[r2SCAN] Ca₂RuZn₃ [R3̄m, rhombohedral]: theoretical energy band gap = 0.0 eV
[r2SCAN] Al₂AsP [P4̄m2, tetragonal]: theoretical energy band gap = 1.6 eV
[r2SCAN] InAl2N3 [Cmc21], no spin: average volume per atom = 12 Å³/atom
[r²SCAN+U] GdBiCr₂O₈ [Imm2, orthorhombic], (010) surface plane: VBM depth below vacuum = 5.6 eV
[HSE06] CdAlAsSe [Pca21]: theoretical energy band gap = 2.1 eV
[r²SCAN+rVV10] MgHg₂ZnTe₄ [I4̄2m, tetragonal]: density = 6.37 g/cm3, signed distance to the hull of all other phases (positive above) = 14 meV atom⁻¹, energy of cohesion = 2.33 eV per atom
[r2SCAN] UPt₂Ga [Pnma, orthorhombic]: density = 15.47 g/cm3, signed distance to the hull of all other phases (positive above) = 23 meV atom⁻¹, energy of cohesion = 5.78 eV per atom, density of states at the Fermi level = 0.70 per eV per atom
[r2SCAN] Zr₄MoZn₃ [Cmmm, orthorhombic]: density = 7.37 g/cm3, signed distance to the hull of all other phases (positive above) = -1 meV atom⁻¹, energy of cohesion = 4.37 eV per atom, density of states at the Fermi level = 0.77 per eV per atom
[HSE06 with spin-orbit coupling where it matters, over all directions] rhombohedral Al₄C₃ [R3̄m, rhombohedral]: effective mass of electrons = 0.37 m_0
[HSE06, as a correction to r²SCAN+rVV10] stannite-type Ag₂ZnSnS₄, (102) surface plane: ionisation energy calculated with HSE06 = 6.33 eV, E_vac − EC (HSE06) = 4.87 eV
[r2SCAN] TmNi₂Ge₂ [I4/mmm, tetragonal]: rms Fermi velocity = 5.04 10⁵ m/s, plasma frequency for light polarized along a = 4.51 eV, plasma energy along the b direction = 4.51 eV, c-axis plasma energy ħω_p = 5.94 eV
[r²SCAN+rVV10] ScSe2S [Cmcm]: G = 32 GPa, Young modulus = 81 GPa
[HSE06] In₂TeS₄ [I4/m, tetragonal]: theoretical energy band gap = 2.4 eV
[r2SCAN] AuZr23N12 [Pmm2], no spin: formation enthalpy = -1.3 eV per atom
[r2SCAN] Sc₃MgAg₄ [R3̄m, rhombohedral]: density = 6.30 g/cm3, signed distance to the hull of all other phases (positive above) = 3 meV atom⁻¹, energy of cohesion = 3.42 eV per atom, density of states at the Fermi level = 0.57 per eV per atom
[the study of a defect (r²SCAN, against HSE06's band edges)] CuZn2AlTe4 [I-42m], Mg on Al's site: defect formation energy at mid-gap under the most favorable growth conditions = -0.11 eV